First-principles data

Q: What does PBEsol give for titanium(IV) oxide (Fd-3m)?
A: The electron effective mass m* is 0.90 m₀.
In the lab, TiO2 (anatase, I41/amd) shows an electron mass of 1 m_e (approximate).